Calculations on bromine at the arsenic position in cubic BAs (space group F-43m, cubic) with hybrid DFT (HSE06) yield a distance from the Br atom to its nearest neighbour, B (charge +2) of 2.26 Å, a displacement of the Br atom from the lattice site (charge +2) of 0.05 Å, a distance from the Br atom to its nearest neighbour, B (charge +1) of 2.19 Å and a displacement of the Br atom from the lattice site (charge +1) of 0.07 Å. With G0W0@ωB97X-D3(BJ)//ωB97X-D3(BJ), we obtain for gaseous WF3Cl2 (name: dichlorotrifluorotungsten) (remark: not checked against measurements) a binding energy of occupied level 7 (counted from the highest, with levels of like energy grouped) of 13.8 eV, a binding energy of occupied level 8 (counted from the highest, with levels of like energy grouped) of 14.8 eV, a binding energy of occupied level 9 (counted from the highest, with levels of like energy grouped) of 14.8 eV, a binding energy of occupied level 10 (counted from the highest, with levels of like energy grouped) of 15.3 eV, a binding energy of occupied level 11 (counted from the highest, with levels of like energy grouped) of 15.7 eV and a binding energy of occupied level 12 (counted from the highest, with levels of like energy grouped) of 16.6 eV. Calculations on the Mn–Au complex (Mn$_\text{i}$–Au$_\text{Si}$) in Si (silicon) (charge +1, spin 3/2, about C3v symmetry, nucleus: Si with 3 Si at 2.35 to 2.37 Å, 1 Au at 2.50 Å and 1 Mn at 2.72 Å, 2.72 Å from the atom with the most spin, mean of 3 alike) with r2SCAN on HSE06 geometries (remark: may be spin-contaminated; sensitive to the k-mesh) yield a net spin on the atom (in its Voronoi cell) of -0.137 electrons. Calculations on the vacancy–O complex (V$_\text{B}$–O$_\text{N}$) in h-boron nitride (at the measured lattice, charge -1, spin 1/2, about C2v symmetry, nucleus: N with 3 B at 1.44 to 1.49 Å, 2.47 Å from the atom with the most spin, mean of 2 alike) with r2SCAN on HSE06 geometries (remark: in a test radical the isotropic part was over 25% off the all-electron value) yield an isotropic ¹⁴N hyperfine coupling a of 9.23 MHz and an axial ¹⁴N hyperfine coupling b (A∥ = a + 2b) of 1.41 MHz.